{"formula": "BaGeSe4Zn", "sg": "Ama2, orthorhombic", "xc": "DFT (r2SCAN)", "compression modulus [GPa]": 33}
{"formula": "CaCd7Cu16S32Si8", "sg": "Cm, monoclinic", "case": "(11-1) facet", "xc": "DFT (r2SCAN)", "surface energy γ [J m-2]": 0.6}